First-principles data

| Formula | Space group | Case | Theory | Calculated VBM–CBM gap [eV] | experiment |
|---|---|---|---|---|---|
| MgBeZnTe3 | P3m1 | - | r2SCAN | 2.42 | - |
| Mg2In3AlO8 | R-3m | - | HSE06 | 3.78 | - |
| Ta2VC3 | P4/nmm | lattice fixed to that of Ta2NbC3 | HSE06 | 0.00 | - |
| Ca3ZnN2O | P4/mmm | - | HSE06 | 1.47 | - |
| Ba2Zn | Amm2 | - | HISS | 0.00 | - |
| Ru4Al3Ge | Im-3m | - | HSE06 | 0.00 | - |
| WPd3Cu2 | P4/mmm | - | HSE06 | 0.00 | - |
| Ba2ScO3F | P4/nmm | -0.8% strain applied along the [001] axis | HSEsol | 5.03 | - |
| KBO2 (potassium metaborate) | I-42d | - | r2SCAN | 7.32 | - |
| KNa2P | Pmmn | - | TASK | 2.12 | - |
| InGaPSb | Pmm2 | - | HSE06 | 0.54 | - |
| Nb2SiC | P63/mmc | lattice fixed to that of Nb2GaC | LAK | 0.00 | - |
| wurtzite beryllium oxide | P63mc | - | HSE06 | 9.53 | band gap = 10.6 eV |
| Y4InAl | P-6m2 | - | TM | 0.00 | - |
| RuCu2Al2 | P3m1 | - | WC | 0.00 | - |
| CaMgLa2 | Fm-3m | - | HSE06 | 0.00 | - |